DFT results

Task: estimate the CCSD(T)//ωB97X-D3(BJ) result for the gas-phase dissociative ionization e⁻ + IrOF4 → IrOF3⁺ + F + 2 e⁻ (remark: not checked against measurements; some of this molecule's thresholds have a large triples correction).
Answer: thermodynamic energy threshold E$_{thr}$ at 0 K 13.94 eV